First-principles data

Calculations on Ta2AlCo5 (C222) with EAM (force field) (remark: without LO-TO splitting) yield a highest optical phonon frequency at Γ of 342 cm⁻¹.